Computed values

rearranged form of amorphous Al2O3 with F, then modified (O replaced by 2 F: 0.9 per nm²), recoil ejection of AlF2 from the surface, one run with AlF2 recoiling as a unit at an initial 15.64 eV along the outward normal, bound to the surface by 2 Al–O bonds, its Al starting 1.32 Å below the uppermost atom, 1.11 nm² supercell at 0 K by r²SCAN molecular dynamics (remark: a learned potential made the glass) => normal kinetic energy of AlF2 at 67.79 fs 3.69 eV, normal kinetic energy of AlF2 at 86.89 fs 1.73 eV, normal kinetic energy of AlF2 at 113.53 fs 0.66 eV